First-principles data

r2SCAN meta-GGA gives GaSiO<sub>3</sub> in P-31m, no. 162 a volume of 11.5 Å³ per atom.
PET-OMat-S (machine-learned potential) predicts that Au<sub>4</sub>Ag in I4/mmm, no. 139 has a bulk modulus of 123 GPa.
GGA-PBEsol predicts that LaAgOSe in P4/nmm, no. 129 has a bulk modulus of 78 GPa.
GGA-PBEsol predicts that YAg<sub>2</sub> in I4/mmm, no. 139 has a resistivity times mean free path, ρλ (in the basal plane) of 15.00 10⁻¹⁶ Ω m² and a resistivity times mean free path, ρλ (along c) of 17.79 10⁻¹⁶ Ω m².